With r2SCAN+rVV10//rev-vdW-DF2, we obtain for the surface step Co(CH2CHCH2)(CO)3* + H* → Co(CO)3* + CH3CHCH2* on the Co/Si-terminated (110) face of CoSi2 (remark: the same calculation in rev-vdW-DF2 missed its lab check; an adsorbed state has a lower form, perhaps behind a barrier; the path may rise further; only an estimate, as no saddle converged) an activation energy relative to the separately adsorbed reactants of 0.33 eV.
Calculations on a shorted capacitor of tetragonal (P4mm) PbZr0.5Ti0.5O3 (001) between Au(001) electrodes (17 cation planes thick, ending in PbO, ordered alloy, fcc Au strained to fit the film, abrupt single-domain model, planes counted from the interface that the polarization points away from) with r2SCAN+rVV10 (remark: not checked against measurements) yield a g(E_F) for cation layer 7 of 6.4e-07 per eV per cation, a g(E_F) for cation layer 8 of 2.4e-06 per eV per cation, a g(E_F) for cation layer 9 of 1e-07 per eV per cation, a g(E_F) for cation layer 10 of 1.4e-06 per eV per cation, a g(E_F) for cation layer 11 of 7.6e-07 per eV per cation and a g(E_F) for cation layer 12 of 2e-05 per eV per cation.
Calculations on a nearest-neighbor B_Be–B_Be pair in wurtzite beryllium oxide (most stable geometry for each charge state) with HSE06 (remark: the pair may not be bound; not checked against measurements) yield a ΔE_form at ε_vol = -1.5% (hydrostatic), q = +2, E_F at VBM of -76 meV, a ΔE_form at ε_vol = +1.5% (hydrostatic), q = +2, E_F at VBM of 72 meV, a change in defect formation energy at -2% biaxial strain in the (001) plane for charge state +2, with the Fermi level at the VBM of -136 meV, a change in defect formation energy at +2% biaxial strain in the (001) plane for charge state +2, with the Fermi level at the VBM of 321 meV, a change in defect formation energy at -1% strain under uniaxial stress along [100] for charge state +2, most favorable orientation, Fermi level at the VBM of -38 meV and a change in defect formation energy at +1% strain under uniaxial stress along [100] for charge state +2, most favorable orientation, Fermi level at the VBM of 65 meV.
Calculations on a surface Al atom (bonded to F and 4 O, and to I of the adsorbate; 1.9 Å below the adsorbate-free surface's top heavy atom) beside intact adsorbed SiH2I2 on amorphous Al2O3 with a surface fluorine density of 7.2 nm⁻² (θ = 0.90 nm⁻²) with r2SCAN+rVV10 (remark: one small patch, and a learned potential made the glass; the surface is metastable, as it has a lower form) yield a r(Al-F) of 1.81 Å, a shortest Al-O bond distance of 1.82 Å, a distance from Al to its farthest bonded O neighbor of 1.99 Å and a d(Al–I_ads) of 2.97 Å.